Q: What does HSE06 give for V_Si near the interface of SiO2 on polar 4H-SiC surfaces (interface model 3) (5.8 Å into 4H-SiC from interface 1 (Si face, (0001), 4H-SiC/SiO2), site bonded to 4 C) (remark: one site in one model; the defect moves or rebonds away from this site; this method missed its lab check; includes rebonding)?
A: The vertical transition level for charge 0 to -1 above the VBM of 4H-SiC is 3.08 eV, the relaxation energy after the vertical transition from charge 0 to -1 is 0.77 eV, the vertical transition level for charge -1 to 0 above the VBM of 4H-SiC is 1.10 eV, the relaxation energy after the vertical transition from charge -1 to 0 is 1.21 eV and the configuration coordinate displacement ΔQ for the 0/-1 transition is 9.5 amu^½ Å.

Task: estimate the r2SCAN result for a pair made of an O self-interstitial and a Si substitutional on Ga in monoclinic gallium(III) oxide (charge +1, at a 4-fold site of Ga and a 3-fold site of O, Cs symmetry, local vibrational mode: the 4th highest of 5, shared by the defect's Si and O) (remark: its lab check passed, but had no case like this).
Answer: harmonic wavenumber 906 cm^-1, harmonic wavenumber for ²⁸Si → ³⁰Si isotopic substitution at the Si atom of the defect 896 cm^-1, harmonic vibrational frequency with ¹⁸O substituted for ¹⁶O at the defect O atom 895 cm^-1 and ω_harm (¹⁶O→¹⁸O, one O at 1.64 Å from defect Si) 889 cm^-1

Q: What does PBE0-D3(BJ)/SMD//B3LYP-D4 give for the aqueous cleavage of the Si-O bond of Si(NH2)3-OSiH3 (a cluster model of silicon oxynitride) by HF with HCl (3 further explicit waters, etchant at 1 mol/L, its parts already together, associative path) (remark: this method missed its lab check)?
A: The relative Gibbs energy of TS4 (hydrogen transfer, 25 °C, separated reactants taken as zero) is -62.8 kJ/mol, the ΔG for forming the fourth intermediate, an adduct, from the isolated reactants at 25 °C is -58.9 kJ/mol and the Gibbs free energy of the product complex relative to the separated reactants at 25 °C is -142.4 kJ/mol.

Q: What does HSE06 give for a pair made of a Ga substitutional on Al and a Ga substitutional on Al in α-aluminum oxide (R-3c) (charge +1, spin 1/2, about C1 symmetry, nucleus: Al with 6 O at 1.82 to 1.99 Å, 1.86 Å from the atom with the most spin) (remark: the isotropic part lacks core polarization)?
A: The ²⁷Al isotropic hyperfine coupling constant is -25.9 MHz and the axial part b of the aluminum-27 hyperfine interaction (A∥ = A_iso + 2b) is 0.90 MHz.